Calculations on an AlNO2Zn2(100) slab [Cmc21] with r2SCAN yield a surface energy of 1.0 J/m².
Calculations on AlAs3Ca3 [Pnma] with r2SCAN yield a net moment of 0.0 μB per atom.
Calculations on B6CLi [Amm2] with the study of doping limits (r²SCAN+rVV10, against HSE06's band edges) yield a n-type doping limit below the conduction-band bottom of -0.69 eV and a p-type doping limit above the valence-band top of -0.24 eV.
With r2SCAN, we obtain for a Nb5W3(001) slab [P4/mmm] a surface energy of 2.6 J/m².
With HSE06, we obtain for Br6La3NbO4 [P63/m] a calculated least direct gap of 3.45 eV.
With r2SCAN, we obtain for a neutral O vacancy in Li5Nb6O18 [P1] (O-rich) a defect formation energy of -1.0 eV.
Calculations on Ni8O16PdZn7 [R-3m] with r²SCAN+U yield a shear modulus of 83 GPa and a Young's modulus of 218 GPa.
Calculations on double perovskite Cl6Cs2NaSc with r²SCAN+rVV10 yield a bulk modulus of 26 GPa.